DFT results

surface step MoO2F2* + Zn* → MoO2F* + ZnF* on the (110) face of molybdenum
functional: harmonic transition-state theory on optB88-vdW//rev-vdW-DF2
remark: the same calculation in rev-vdW-DF2 missed its lab check on barriers; the saddle is only one stage's, and another may be higher; a lower path, on which other bonds change too, may exist; the barrier may be too low, as DFT didn't follow the whole path; DFT didn't follow the whole path
log10 of the forward rate constant in s⁻¹ (200 °C, per site at unit coverages): 4.2
log10 of the forward rate constant in s⁻¹ (300 °C, per site at unit coverages): 5.9
log10 of the forward rate constant in s⁻¹ (400 °C, per site at unit coverages): 7.1
log10 of the backward rate constant in s⁻¹ (300 °C, per site at unit coverages): 5.3

the reaction CHNH2* → CNH2* + H* on Al-terminated θ-CuAl2(001)
functional: harmonic transition-state theory on r2SCAN+rVV10//rev-vdW-DF2
remark: the same calculation in rev-vdW-DF2 missed its lab check on barriers
log10 of the forward rate constant in s⁻¹ (200 °C): -4.6
log10 of the forward rate constant in s⁻¹ (300 °C): -1.3
log10 of the forward rate constant in s⁻¹ (400 °C): 1.0
log10 of the backward rate constant in s⁻¹ (300 °C, per site at unit coverages): 10.2

the reaction cyclo[C(CHC)CHCHCHCHCH]* → cyclo[C(CHC)CHCCHCHCH]* + H* on Ru(0001)
functional: harmonic transition-state theory on r2SCAN+rVV10//rev-vdW-DF2
remark: the same calculation in rev-vdW-DF2 missed its lab check on barriers
log10 of the forward rate constant in s⁻¹ (200 °C): 5.4
log10 of the forward rate constant in s⁻¹ (300 °C): 6.7
log10 of the forward rate constant in s⁻¹ (400 °C): 7.7
log10 of the backward rate constant in s⁻¹ (300 °C, per site at unit coverages): 8.1

HI* + * → H* + I* on Cu(111), with * a surface site
functional: harmonic transition-state theory on RPBE//rev-vdW-DF2
remark: the path may rise further; only an estimate, as no saddle converged; the reactant is unbound in this method, so this means little
log10 of the forward rate constant in s⁻¹ (200 °C): 12.4
log10 of the forward rate constant in s⁻¹ (300 °C): 12.4
log10 of the forward rate constant in s⁻¹ (400 °C): 12.4

the reaction NiCp2* + H* → Ni(Cp)* + CpH* on Ni-terminated δ-Ni2Si(100) (axes b < a < c)
functional: harmonic transition-state theory on r2SCAN+rVV10//rev-vdW-DF2
remark: the same calculation in rev-vdW-DF2 missed its lab check on barriers; the path may rise further; only an estimate, as no saddle converged
log10 of the forward rate constant in s⁻¹ (200 °C, per site at unit coverages): 3.2
log10 of the forward rate constant in s⁻¹ (300 °C, per site at unit coverages): 5.1
log10 of the forward rate constant in s⁻¹ (400 °C, per site at unit coverages): 6.4
log10 of the backward rate constant in s⁻¹ (300 °C, per site at unit coverages): -18.4

the reaction SiH3SiH2SiH2* → SiH3SiH2* + SiH2* on Ni/Si-terminated NiSi(111)
functional: harmonic transition-state theory on r2SCAN+rVV10//rev-vdW-DF2
remark: the same calculation in rev-vdW-DF2 missed its lab check on barriers; the surface itself rearranges
log10 of the forward rate constant in s⁻¹ (200 °C): 8.8
log10 of the forward rate constant in s⁻¹ (300 °C): 9.4
log10 of the forward rate constant in s⁻¹ (400 °C): 9.8
log10 of the backward rate constant in s⁻¹ (300 °C, per site at unit coverages): 3.0

(CH3)3CN(ads) → CH3C(CH2)(CH3)N(ads) + H(ads) on tetragonal MoSi2(110) (Mo/Si termination)
functional: harmonic transition-state theory on optB88-vdW//rev-vdW-DF2
remark: the same calculation in rev-vdW-DF2 missed its lab check on barriers
log10 of the forward rate constant in s⁻¹ (200 °C): 0.8
log10 of the forward rate constant in s⁻¹ (300 °C): 2.8
log10 of the forward rate constant in s⁻¹ (400 °C): 4.2
log10 of the backward rate constant in s⁻¹ (300 °C, per site at unit coverages): 6.4

*CH3C(C)OH → *CH3C(C)O + *H over Ir(111)
functional: harmonic transition-state theory on r2SCAN+rVV10//rev-vdW-DF2
remark: the same calculation in rev-vdW-DF2 missed its lab check on barriers
log10 of the forward rate constant in s⁻¹ (200 °C): 9.7
log10 of the forward rate constant in s⁻¹ (300 °C): 10.4
log10 of the forward rate constant in s⁻¹ (400 °C): 10.9
log10 of the backward rate constant in s⁻¹ (300 °C, per site at unit coverages): 10.1

the reaction Rh(EtCp)(cod)* + O* → Rh(cod)* + cyclo[C(CH2CH3)(O)CHCHCHCH]* on Rh(111), cod: 1,5-cyclooctadiene
functional: harmonic transition-state theory on RPBE//rev-vdW-DF2
remark: the path may rise further; only an estimate, as no saddle converged
log10 of the forward rate constant in s⁻¹ (200 °C, per site at unit coverages): 5.5
log10 of the forward rate constant in s⁻¹ (300 °C, per site at unit coverages): 6.7
log10 of the forward rate constant in s⁻¹ (400 °C, per site at unit coverages): 7.5
log10 of the backward rate constant in s⁻¹ (300 °C, per site at unit coverages): 1.7

decomposition of surface-bound CoH(PF3)2 to surface-bound CoH(PF3) and PF3 on silicon-terminated CoSi2(111)
functional: harmonic transition-state theory on optB88-vdW//rev-vdW-DF2
remark: the same calculation in rev-vdW-DF2 missed its lab check on barriers
log10 of the forward rate constant in s⁻¹ (200 °C): 5.5
log10 of the forward rate constant in s⁻¹ (300 °C): 6.7
log10 of the forward rate constant in s⁻¹ (400 °C): 7.5
log10 of the backward rate constant in s⁻¹ (300 °C, per site at unit coverages): -0.4

CH3CH(a) → CH3(a) + CH(a), NiAl(110), Al/Ni termination
functional: harmonic transition-state theory on RPBE//rev-vdW-DF2
log10 of the forward rate constant in s⁻¹ (200 °C): 1.4
log10 of the forward rate constant in s⁻¹ (300 °C): 3.5
log10 of the forward rate constant in s⁻¹ (400 °C): 4.9
log10 of the backward rate constant in s⁻¹ (300 °C, per site at unit coverages): 4.6

the reaction Hf(N(CH3)2)(NH3)* → Hf(N(CH3)2)* + NH3* on Hf/N-terminated HfN(100)
functional: harmonic transition-state theory on optB88-vdW//rev-vdW-DF2
remark: the same calculation in rev-vdW-DF2 missed its lab check on barriers; the program warned about an electronic state
log10 of the forward rate constant in s⁻¹ (200 °C): 3.0
log10 of the forward rate constant in s⁻¹ (300 °C): 4.6
log10 of the forward rate constant in s⁻¹ (400 °C): 5.7
log10 of the backward rate constant in s⁻¹ (300 °C, per site at unit coverages): 5.8

loss of one I atom from adsorbed SiHI3 to the surface, forming SiHI2* and I*, on Si-terminated TiSi2 (C54) (111)
functional: harmonic transition-state theory on RPBE//rev-vdW-DF2
remark: the reactant is unbound in this method, so this means little
log10 of the forward rate constant in s⁻¹ (200 °C): 9.5
log10 of the forward rate constant in s⁻¹ (300 °C): 10.1
log10 of the forward rate constant in s⁻¹ (400 °C): 10.4

chlorine transfer from adsorbed bis(cyclopentadienyl)scandium chloride to adsorbed Al(CH3)3 giving surface-bound ScCp2 and Al(CH3)3Cl on Al3Sc(111) terminated by aluminum and scandium
functional: harmonic transition-state theory on optB88-vdW//rev-vdW-DF2
remark: the same calculation in rev-vdW-DF2 missed its lab check on barriers; a lower path, on which other bonds change too, may exist; only an estimate, as no saddle converged
log10 of the forward rate constant in s⁻¹ (200 °C, per site at unit coverages): 6.9
log10 of the forward rate constant in s⁻¹ (300 °C, per site at unit coverages): 8.0
log10 of the forward rate constant in s⁻¹ (400 °C, per site at unit coverages): 8.7

the reaction Ti(CH3CH(CH2)CH3)Cl3* + H* → TiCl3* + CH3CH(CH3)CH3* on Al-terminated γ-TiAl(110)
functional: harmonic transition-state theory on optB88-vdW//rev-vdW-DF2
remark: the same calculation in rev-vdW-DF2 missed its lab check on barriers; a much lower path may exist
log10 of the forward rate constant in s⁻¹ (200 °C, per site at unit coverages): 0.1
log10 of the forward rate constant in s⁻¹ (300 °C, per site at unit coverages): 2.5
log10 of the forward rate constant in s⁻¹ (400 °C, per site at unit coverages): 4.2
log10 of the backward rate constant in s⁻¹ (300 °C, per site at unit coverages): 1.7

*AlH3Br + *TaBr4 → *TaHBr4 + *AlH2Br on Al-terminated Al3Ta(110)
functional: harmonic transition-state theory on optB88-vdW//rev-vdW-DF2
remark: the same calculation in rev-vdW-DF2 missed its lab check on barriers
log10 of the forward rate constant in s⁻¹ (200 °C, per site at unit coverages): 3.2
log10 of the forward rate constant in s⁻¹ (300 °C, per site at unit coverages): 5.0
log10 of the forward rate constant in s⁻¹ (400 °C, per site at unit coverages): 6.2
log10 of the backward rate constant in s⁻¹ (300 °C, per site at unit coverages): 6.0

reaction Al(CH3CH(CH2)CH3)2(iPr-amd)* → Al(CH3CH(CH2)CH3)(iPr-amd)* + CH3CH(CH2)CH3* on Al/Co-terminated CoAl(110), iPr-amd: N,N'-diisopropylacetamidinate
functional: harmonic transition-state theory on rev-vdW-DF2
remark: this method missed its lab check on barriers; further bonds break past the saddle
log10 of the forward rate constant in s⁻¹ (200 °C): 12.6
log10 of the forward rate constant in s⁻¹ (300 °C): 12.7
log10 of the forward rate constant in s⁻¹ (400 °C): 12.8
log10 of the backward rate constant in s⁻¹ (300 °C, per site at unit coverages): 1.5
log10 of the reaction probability per collision from the gas (300 °C): 0.0

Mo(NH)(OH)Cl2_ads → Mo(NH)Cl2_ads + OH_ads on Mo2N(001) (β phase, Mo/N surface termination)
functional: harmonic transition-state theory on r2SCAN+rVV10//rev-vdW-DF2
remark: the same calculation in rev-vdW-DF2 missed its lab check on barriers; the program warned about an electronic state
log10 of the forward rate constant in s⁻¹ (200 °C): 0.3
log10 of the forward rate constant in s⁻¹ (300 °C): 2.6
log10 of the forward rate constant in s⁻¹ (400 °C): 4.2
log10 of the backward rate constant in s⁻¹ (300 °C, per site at unit coverages): 8.7

the reaction SiHOH* → OH* + SiH* on Si-terminated Mo5Si3(110)
functional: harmonic transition-state theory on optB88-vdW//rev-vdW-DF2
remark: the same calculation in rev-vdW-DF2 missed its lab check on barriers
log10 of the forward rate constant in s⁻¹ (200 °C): 2.6
log10 of the forward rate constant in s⁻¹ (300 °C): 4.3
log10 of the forward rate constant in s⁻¹ (400 °C): 5.4
log10 of the backward rate constant in s⁻¹ (300 °C, per site at unit coverages): 5.8

reaction W(CH3C(CH2)(CH3)N)((CH3)3CN)* → W((CH3)3CN)* + CH3C(CH2)(CH3)N* on Si-terminated tetragonal WSi2(112)
functional: harmonic transition-state theory on optB88-vdW//rev-vdW-DF2
remark: the same calculation in rev-vdW-DF2 missed its lab check on barriers; the saddle has no imaginary mode on a rigid slab
log10 of the forward rate constant in s⁻¹ (200 °C): -4.9
log10 of the forward rate constant in s⁻¹ (300 °C): -1.8
log10 of the forward rate constant in s⁻¹ (400 °C): 0.4
log10 of the backward rate constant in s⁻¹ (300 °C, per site at unit coverages): -0.1

surface decomposition of CH3CH(CH2)CH3* to CH3C(CH2)CH3* + H* on the Al termination of Al3Ti(110)
functional: harmonic transition-state theory on RPBE//rev-vdW-DF2
log10 of the forward rate constant in s⁻¹ (200 °C): 3.0
log10 of the forward rate constant in s⁻¹ (300 °C): 4.8
log10 of the forward rate constant in s⁻¹ (400 °C): 6.0
log10 of the backward rate constant in s⁻¹ (300 °C, per site at unit coverages): 7.4

conversion of SiN* to N* + Si* on a PtSi(011) slab with Si termination (bulk axes b < a < c)
functional: harmonic transition-state theory on r2SCAN+rVV10//rev-vdW-DF2
remark: the same calculation in rev-vdW-DF2 missed its lab check on barriers; the surface itself rearranges
log10 of the forward rate constant in s⁻¹ (200 °C): -3.3
log10 of the forward rate constant in s⁻¹ (300 °C): -0.5
log10 of the forward rate constant in s⁻¹ (400 °C): 1.5
log10 of the backward rate constant in s⁻¹ (300 °C, per site at unit coverages): 7.8

NH* + O* → OH* + N* step on the Al/Ir-terminated (110) facet of IrAl
functional: harmonic transition-state theory on optB88-vdW//rev-vdW-DF2
remark: the same calculation in rev-vdW-DF2 missed its lab check on barriers
log10 of the forward rate constant in s⁻¹ (200 °C, per site at unit coverages): -3.9
log10 of the forward rate constant in s⁻¹ (300 °C, per site at unit coverages): -1.0
log10 of the forward rate constant in s⁻¹ (400 °C, per site at unit coverages): 1.1
log10 of the backward rate constant in s⁻¹ (300 °C, per site at unit coverages): 5.8

surface decomposition of Ta(CH3)2Cl* to Ta(CH3)2* + Cl* on the Si termination of TaSi2(10-12)
functional: harmonic transition-state theory on rev-vdW-DF2
remark: this method missed its lab check on barriers; the surface itself rearranges
log10 of the forward rate constant in s⁻¹ (200 °C): 7.1
log10 of the forward rate constant in s⁻¹ (300 °C): 8.2
log10 of the forward rate constant in s⁻¹ (400 °C): 9.0